Computed values

formula; symmetry; case; theory; result
RhNaO2; P6_3mc; temperature: 300; Boltzmann equation in PBEsol; mean lattice thermal conductivity at 300 K by the Boltzmann equation in PBEsol 26.16 W/(m K)
PaLa2KO6; P-3m1; temperature: 300; Boltzmann equation in PBEsol; mean lattice thermal conductivity at 300 K by the Boltzmann equation in PBEsol 4.66 W/(m K)
SrUO4; Cmmm; temperature: 300; Boltzmann equation in PBEsol; "mean lattice thermal conductivity at 300 K by the Boltzmann equation in PBEsol 7.58 W/(m K); lattice thermal conductivity in its worst direction at 300 K by the Boltzmann equation in PBEsol 4.29 W/(m K); ratio of the best direction's lattice thermal conductivity to the worst's at 300 K by the Boltzmann equation in PBEsol 2.93; mean width of the phonons, as a share of their frequency, at 300 K by the Boltzmann equation in PBEsol 3.0 %; share of the lattice thermal conductivity that is tunnelling between modes at 300 K by the Boltzmann equation in PBEsol 3 %"
Li2ZrF6; C2/c; temperature: 300; Boltzmann equation in PBEsol; "mean lattice thermal conductivity at 300 K by the Boltzmann equation in PBEsol 1.91 W/(m K); lattice thermal conductivity in its worst direction at 300 K by the Boltzmann equation in PBEsol 1.70 W/(m K); ratio of the best direction's lattice thermal conductivity to the worst's at 300 K by the Boltzmann equation in PBEsol 1.34; mean width of the phonons, as a share of their frequency, at 300 K by the Boltzmann equation in PBEsol 8.0 %; share of the lattice thermal conductivity that is tunnelling between modes at 300 K by the Boltzmann equation in PBEsol 42 %"
BaSrBe4N4; I422; temperature: 300; Boltzmann equation in PBEsol; mean lattice thermal conductivity at 300 K by the Boltzmann equation in PBEsol 8.25 W/(m K)
TaAcO4; Cmc2_1; temperature: 300; Boltzmann equation in PBEsol; mean lattice thermal conductivity at 300 K by the Boltzmann equation in PBEsol 2.72 W/(m K)
K2TaSbO6; Fm-3m; temperature: 300, grain: 20; Boltzmann equation in PBEsol; "mean lattice thermal conductivity at 300 K by the Boltzmann equation in PBEsol 15.97 W/(m K); lattice thermal conductivity in its worst direction at 300 K by the Boltzmann equation in PBEsol 15.97 W/(m K); ratio of the best direction's lattice thermal conductivity to the worst's at 300 K by the Boltzmann equation in PBEsol 1.00; mean width of the phonons, as a share of their frequency, at 300 K by the Boltzmann equation in PBEsol 1.1 %; share of the lattice thermal conductivity that is tunnelling between modes at 300 K by the Boltzmann equation in PBEsol 3 %; mean lattice thermal conductivity in grains of 20 nm at 300 K by the Boltzmann equation in PBEsol 6.84 W/(m K)"
Li2MgPdO3; Pmmn; temperature: 300; Boltzmann equation in PBEsol; "mean lattice thermal conductivity at 300 K by the Boltzmann equation in PBEsol 12.71 W/(m K); lattice thermal conductivity in its worst direction at 300 K by the Boltzmann equation in PBEsol 5.14 W/(m K); ratio of the best direction's lattice thermal conductivity to the worst's at 300 K by the Boltzmann equation in PBEsol 4.84; mean width of the phonons, as a share of their frequency, at 300 K by the Boltzmann equation in PBEsol 1.9 %; share of the lattice thermal conductivity that is tunnelling between modes at 300 K by the Boltzmann equation in PBEsol 3 %"